Calculated properties

Within r2SCAN, Ti6SnSb (titanium tin antimonide) (space group Pm-3) is found to have a modulus of elasticity in shear of 60.9 GPa, an E of 155 GPa, a Poisson's ratio ν of 0.27, a volumetric mass density of 6.06 g/cm3, a bulk modulus of elasticity of 114 GPa and a universal anisotropy of 0.15.
Within r2SCAN, PtZn2Ga intermetallic (space group C2/m) is found to have a number of 5d electrons per platinum atom in filled states of 9.2, a barycentre of the filled part of the Pt 5d band referenced to the Fermi energy of -4.08 eV, a number of 3d electrons per zinc atom in filled states of 10, a barycentre of the filled part of the Zn 3d band referenced to the Fermi energy of -7.74 eV, a number of 4s electrons per gallium atom in filled states of 1.3 and a barycentre of the filled part of the Ga 4s band referenced to the Fermi energy of -7.40 eV.
BaTbAgTe3 (space group Cmcm) was studied in r²SCAN+rVV10, where its average Ag Bader charge equals 0.00 e, its average Ba Bader charge equals 1.42 e, its average Tb Bader charge equals 1.78 e and its average Te Bader charge equals -1.06 e.
TiRuRh2 intermetallic (space group P4/mmm) was studied in r2SCAN, where its CIELAB lightness L* equals 85, its redness (a*) equals -1, its yellowness (b*) equals -2 and its C* (CIELAB color) equals 2.